| Compound | Symmetry | System | Functional | Defect formation enthalpy ΔHf [eV] |
|---|---|---|---|---|
| YTl2GaI6 | #146 | neutral yttrium-on-thallium antisite (Y_Tl) (site 1 of 2), 30-atom cell, from the pure elements | DFT-PBEsol | 0.1 |
| Ba2SnTe3 | #164 | neutral missing tellurium atom (v_Te) (next to 6 Ba), 24-atom cell, from the pure elements | DFT-r2SCAN | 4.5 |